Calculated properties

[PBEsol] CaNi2AlIn (space group I-4m2, no. 119): volume = 17.8 Å³ per atom
[EAM (force field)] NiAg6Al (space group P4/mmm, no. 123): volume = 16.3 Å³ per atom
[r2SCAN] HfPtCuIn (space group P4/nmm, no. 129): volume = 17.8 Å³ per atom
[PET-MAD-S 1.6 (machine-learned potential)] Ti8Sn (space group I4/mmm, no. 139): volume = 17.8 Å³ per atom
[PBEsol] W4IrPtNi2Al8 (space group Fmm2): volume = 14.1 Å³ per atom
[PBEsol] Ti2SnN (space group P63/mmc), -2% biaxial strain in the (0001) plane: volume = 13.9 Å³ per atom
[PBEsol] Au2Cu (space group Cmcm, no. 63): volume = 15.2 Å³ per atom
[HSE06] FeSnPb (space group Ima2, no. 46), AFM, alternating (110) planes (remark: doubtful: the cell isn't fully relaxed): volume = 22.7 Å³ per atom